Formula, System, Method, Remark, Average bond length around Hf [Å], Distance from Hf to its closest neighboring atom [Å], Maximum nearest-neighbor (NN) distance d_max of Hf [Å], Hf off-center displacement [Å], Average nearest-neighbor distance of the replaced atom in the undoped crystal [Å], Mean linear eigenstrain of the cell [%]
MgZnO2 (Pmc21) with Hf on 12.5% of the Mg sites (2.6×10²¹ cm⁻³), "ordered alloy, periodic array of neutral dopants, at the undoped r2SCAN lattice, site symmetry m", r2SCAN, not checked against measurements; the host is distorted throughout the cell, 1.989, 1.963, 2.062, 0.14, 1.964, 0.962